Computed values

[Meep, on r2SCAN with the gap of HSE06] MgHgSn₂As₄ (I4̄): image contrast of the mask's dense lines = 93.1 %, two-pitch best-focus delta of the mask = 9.4 nm
[Meep, on r2SCAN] Fe5Co (Cmmm): image contrast of the mask's dense lines = 94.0 %, two-pitch best-focus delta of the mask = 16.1 nm
[Meep, on r2SCAN+rVV10 with the gap of HSE06] Na₃HgBi (R3m): image contrast of the mask's dense lines = 95.0 %, two-pitch best-focus delta of the mask = 18.2 nm
[Meep, on r2SCAN] Ni₇Al (I4/mmm): image contrast of the mask's dense lines = 94.1 %, two-pitch best-focus delta of the mask = 9.5 nm